formula	system	functional	remark	result
reaction Ru(Me-amd)2(CO)2* → Ru(Me-amd)(CO)2* + Me-amd* on Ru(0001) precovered with 5.0 O per nm²	1.59 nm² cell, Me-amd: N,N'-dimethylacetamidinate	harmonic transition-state theory on r2SCAN+rVV10//rev-vdW-DF2	the same calculation in rev-vdW-DF2 missed its lab check on clean surfaces' barriers; may be too fast, as any rise to the separated fragments isn't counted	log10 k<sub>fwd</sub> (s⁻¹) at 200 °C 8.1; log10 k<sub>fwd</sub> (s⁻¹) at 300 °C 9.1; log10 k<sub>fwd</sub> (s⁻¹) at 400 °C 9.7; log₁₀ of the reaction probability per gas-surface collision at 300 °C, without blocking by the layer 0.0
reaction Rh(acac)(CO)2* + O* → Rh(CO)2* + CH3C(O)2CHC(CH3)O* on Rh(100)	acac: acetylacetonate	harmonic transition-state theory on optB88-vdW//rev-vdW-DF2	the same calculation in rev-vdW-DF2 missed its lab check on barriers; only an estimate, as no saddle converged	log10 of the forward rate constant in site⁻¹ s⁻¹ at 200 °C and unit coverages -15.1; log10 of the forward rate constant in site⁻¹ s⁻¹ at 300 °C and unit coverages -10.1; log10 of the forward rate constant in site⁻¹ s⁻¹ at 400 °C and unit coverages -6.7; log10 of the reverse rate constant in s⁻¹ at 300 °C, per site at unit coverages -3.5
dissociation of adsorbed CH<sub>3</sub>CH<sub>2</sub>OH into adsorbed CH<sub>3</sub>CHOH and H on C<sub>6</sub>H<sub>6</sub>-precovered Mo(110) (1.7 C<sub>6</sub>H<sub>6</sub> per nm²)	1.75 nm² of surface per periodic cell	harmonic transition-state theory on optB88-vdW//rev-vdW-DF2	the same calculation in rev-vdW-DF2 missed its lab check on clean surfaces' barriers	log10 k<sub>fwd</sub> (s⁻¹) at 200 °C 6.7; log10 k<sub>fwd</sub> (s⁻¹) at 300 °C 7.7; log10 k<sub>fwd</sub> (s⁻¹) at 400 °C 8.4; log10 of the reverse rate constant in s⁻¹ at 300 °C, per site at unit coverages 4.4
CCH<sub>2</sub>CCHCHCC* dissociation into CCHCHCC* and CH<sub>2</sub>C* on Ir(100)	-	harmonic transition-state theory on optB88-vdW//rev-vdW-DF2	the same calculation in rev-vdW-DF2 missed its lab check on barriers; the barrier may be too low, as DFT didn't follow the whole path	log10 k<sub>fwd</sub> (s⁻¹) at 200 °C 2.7; log10 k<sub>fwd</sub> (s⁻¹) at 300 °C 4.7; log10 k<sub>fwd</sub> (s⁻¹) at 400 °C 6.1; log10 of the reverse rate constant in s⁻¹ at 300 °C, per site at unit coverages 6.0
reaction Ni(CH2CHCH2)(Cp)* → Ni(CH2CHCH)(Cp)* + H* on Al/Ni-terminated NiAl(110) precovered with 10.7 H per nm²	0.94 nm² of surface per periodic cell	harmonic transition-state theory on r2SCAN+rVV10//rev-vdW-DF2	the same calculation in rev-vdW-DF2 missed its lab check on clean surfaces' barriers; the barrier may be too high, as the path starts above the reactants' lowest state; may be too fast, as any rise to the separated fragments isn't counted	log10 k<sub>fwd</sub> (s⁻¹) at 200 °C -1.2; log10 k<sub>fwd</sub> (s⁻¹) at 300 °C 1.0; log10 k<sub>fwd</sub> (s⁻¹) at 400 °C 2.6; log₁₀ of the reaction probability per gas-surface collision at 300 °C, without blocking by the layer -10.8
cleavage of CH<sub>3</sub>CH<sub>2</sub>CH<sub>2</sub>* into CH<sub>3</sub>CHCH<sub>2</sub>* and H* on the Al/Cu-terminated (101) surface of θ-phase CuAl<sub>2</sub>	-	harmonic transition-state theory on r2SCAN+rVV10//rev-vdW-DF2	the same calculation in rev-vdW-DF2 missed its lab check on barriers	log10 k<sub>fwd</sub> (s⁻¹) at 200 °C -0.1; log10 k<sub>fwd</sub> (s⁻¹) at 300 °C 2.2; log10 k<sub>fwd</sub> (s⁻¹) at 400 °C 3.7; log10 of the reverse rate constant in s⁻¹ at 300 °C, per site at unit coverages 7.7